{"compound": "ordered Ga3Sn0.125Si0.875CN3", "space_group": "Cm", "system": "element: N", "method": "r2SCAN, initial state alone", "site-averaged N 1s BE (initial-state approximation) [eV]": 395.06, "span of 1s core-level energies over all nitrogen sites without final-state effects [eV]": 0.27}